Calculated properties

[hybrid DFT (HSE06)] Cl5Cs2ISn2 in Amm2, No. 38, +1% (001) biaxial strain: computed minimum vertical band gap = 2.025 eV, strain energy = 1.086 meV/atom, average in-plane stress (σxx + σyy)/2 (tensile > 0) = 0.441 GPa
[DFT (r2SCAN)] Ag2BaSb2Sr in P-4m2, No. 115: computed minimum vertical band gap = 0.808 eV